Simulation summary

triclinic InGa5P3Sb3 (P1, No. 1), neutral In self-interstitial (In_{i}), 24-atom cell, from the pure elements | GGA-PBEsol (remark: doubtful) | formation energy 2.0 eV
monoclinic Hf3Zr2N5 (Cm, No. 8), neutral missing N atom (v_{N}) (site 3 of 5), 30-atom cell, from the pure elements | GGA-PBEsol | formation energy 3.7 eV